Calculated properties

TM predicts that a H_i[0] center in Sc6RuBi2 [P-62m, no. 189] (27-atom cell) has a DOS within ~0.4 eV of E_F of 0.866 states/eV per atom. vdW-DF predicts that vacancy-ordered double perovskite rubidium hexabromotitanate(IV) has a B_0 of 13 GPa. GGA-PBEsol gives a Tl_Ga center in In2GaAl3As6 [P1, no. 1] (1 in 4) an energy of substitution of 0.97 eV. GGA-PBEsol predicts that a neutral Ru-on-Ti antisite (8-fold site) in Ti3TaRu2 [P4/mmm] (24-atom cell) has a DOS within ~0.4 eV of E_F of 0.875 states/eV per atom.